[GGA-PBEsol] Ca3PClIBr (space group Pmmm): average volume per atom = 28.7 A^3/atom
[LDA] Ag1 Ga1 O8 Se2 (space group C2/m), neutral oxygen vacancy (V_O) (site 1 of 3), 48-atom cell, from the pure elements (remark: doubtful: it includes the strain energy of another functional's geometry): defect formation energy = 0.29 eV